[LAK on r2SCAN geometries] a-InGaZnO (In:Ga:Zn = 2:1:3), O atom (bonded to 4 Zn; 3.42 Å from the defect) at an O vacancy (charge +2; the missing O was bonded to 2 In and 2 Zn; nearest metals In at 2.3 Å, In at 2.6 Å, Zn at 2.7 Å, Zn at 3.0 Å and Zn at 3.1 Å) (remark: such values missed their lab check; a learned potential made the glass): C_Q(¹⁷O) = -2.32 MHz
[LAK on r2SCAN geometries] amorphous indium gallium oxide with an atomic In:Ga ratio of 2:1, O atom (bonded to 2 In and 1 Ga; to 3 In and 1 Ga without the defect; 2.75 Å from the defect) at an O vacancy (charge +2; the missing O was bonded to 2 In and 1 Ga; nearest metals Ga at 2.0 Å, In at 2.0 Å, In at 2.5 Å, In at 3.4 Å and In at 3.4 Å) (remark: such values missed their lab check; a learned potential made the glass): C_Q(¹⁷O) = 5.18 MHz
[LAK on r2SCAN geometries] amorphous In-Ga oxide (In:Ga = 1:1), O atom (bonded to 1 In and 2 Ga; 2.52 Å from the defect) at an O vacancy holding one H (charge +1; as H on metal; the missing O was bonded to 3 Ga; nearest metals Ga at 1.7 Å, Ga at 2.0 Å, Ga at 2.3 Å, Ga at 3.3 Å and In at 3.5 Å) (remark: such values missed their lab check; a learned potential made the glass): C_Q(¹⁷O) = 5.48 MHz
[r²SCAN] amorphous gallium zinc oxide with an atomic Ga:Zn ratio of 2:1, O atom (bonded to 1 Ga and 2 Zn at 1.86 to 2.06 Å), defect-free quenched configuration #7 (remark: such values missed their lab check; a learned potential made the glass): C_Q(¹⁷O) = 3.75 MHz, electric-field-gradient (EFG) asymmetry η = 0.52
[HSE06 on r2SCAN geometries] amorphous gallium zinc oxide with an atomic Ga:Zn ratio of 1:1, O atom (bonded to 2 Ga and 1 Zn; 3.30 Å from the defect) at interstitial H (charge -1; as H on metal; nearest metals Ga at 1.6 Å, Ga at 2.5 Å, Zn at 2.7 Å, Ga at 2.8 Å and Zn at 3.0 Å) (remark: such values missed their lab check; a learned potential made the glass; usually not the lowest form at this charge; includes a lasting rearrangement of the glass): C_Q(¹⁷O) = 4.66 MHz
[HSE06 on r2SCAN geometries] amorphous gallium zinc oxide with an atomic Ga:Zn ratio of 1:2, O atom (bonded to 1 Ga and 3 Zn at 1.92 to 2.06 Å), defect-free quenched configuration #3 (remark: such values missed their lab check; a learned potential made the glass): C_Q(¹⁷O) = -1.95 MHz
[LAK on r2SCAN geometries] amorphous indium zinc oxide with an atomic In:Zn ratio of 1:2, O atom (bonded to 3 In and 1 Zn; 3.70 Å from the defect) at interstitial H (charge +1; as a hydroxyl; nearest metals Zn at 2.4 Å, Zn at 2.5 Å, Zn at 2.6 Å, Zn at 2.7 Å and In at 2.7 Å) (remark: such values missed their lab check; a learned potential made the glass): C_Q(¹⁷O) = -0.58 MHz
[HSE06 on r2SCAN geometries] a-InGaZnO (In:Ga:Zn = 10:1:1), O atom (bonded to 3 In; 2.62 Å from the defect) at an O vacancy (charge +2; the missing O was bonded to 2 In and 1 Zn; nearest metals Zn at 2.2 Å, In at 2.3 Å, In at 2.9 Å, Ga at 3.0 Å and In at 3.6 Å) (remark: such values missed their lab check; a learned potential made the glass): C_Q(¹⁷O) = -5.08 MHz
[LAK on r2SCAN geometries] InGaZnO4 quenched into the amorphous state at 270 K ps⁻¹, O atom (neighbours Zn at 1.88 Å (which has 4 O), Zn at 1.97 Å (3 O), Zn at 1.98 Å (4 O), Zn at 2.05 Å (4 O); 2.69 Å from the defect) at an O vacancy holding one H (charge -1; as H on metal; the missing O was bonded to 1 In, 1 Ga and 2 Zn; nearest metals Ga at 1.7 Å, Zn at 1.9 Å, In at 2.1 Å, Zn at 2.2 Å and Zn at 3.4 Å) (remark: such values missed their lab check; a learned potential made the glass; metals trap two of the electrons, and in HSE06 such forms are almost never as stable as charge +1): C_Q(¹⁷O) = 3.00 MHz, electric-field-gradient (EFG) asymmetry η = 0.14
[LAK on r2SCAN geometries] amorphous indium zinc oxide with an atomic In:Zn ratio of 5:1, O atom (bonded to 3 In and 1 Zn; 3.69 Å from the defect) at an O vacancy (charge +2; the missing O was bonded to 4 In; nearest metals In at 2.4 Å, In at 2.4 Å, In at 2.5 Å, In at 2.6 Å and Zn at 3.7 Å) (remark: such values missed their lab check; a learned potential made the glass): C_Q(¹⁷O) = 3.03 MHz
[r²SCAN] amorphous indium zinc oxide with an atomic In:Zn ratio of 2:1, O atom (bonded to 3 In and 1 Zn; 3.05 Å from the defect) at an O vacancy with one H 3.8 Å away (charge -1; as H on metal; the missing O was bonded to 3 In and 1 Zn; the metals nearest to the vacant site are Zn at 1.8 Å, In at 1.8 Å, In at 2.2 Å, Zn at 2.9 Å and In at 3.2 Å) (remark: such values missed their lab check; a learned potential made the glass; it may ionize in a larger cell; metals trap two of the electrons, and in HSE06 such forms are almost never as stable as charge +1; the sign means little, as η is near 1): C_Q(¹⁷O) = 2.00 MHz, electric-field-gradient (EFG) asymmetry η = 0.92
[LAK on r2SCAN geometries] a-InGaZnO (In:Ga:Zn = 2:3:1), O atom (bonded to 1 In and 2 Ga; 2.33 Å from the defect) at interstitial H (charge -1; as a hydroxyl; nearest metals Zn at 2.3 Å, Ga at 2.5 Å, In at 2.7 Å, In at 3.0 Å and Ga at 3.1 Å) (remark: such values missed their lab check; a learned potential made the glass; it may ionize in a larger cell; metals trap two of the electrons, and in HSE06 such forms are almost never as stable as charge +1; includes a lasting rearrangement of the glass): C_Q(¹⁷O) = 5.18 MHz